First-principles data

ordered Ga$_{0.75}$Al$_{0.25}$P in P$\bar{4}$3m, Ge substitutional on P (Ge$_\text{P}$), ordered alloy by r2SCAN => Bader charge of the Ge atom in charge state +1 -0.56 e, Bader charge of the Ge atom in charge state 0 -0.67 e, Bader charge of the Ge atom in charge state -1 -0.93 e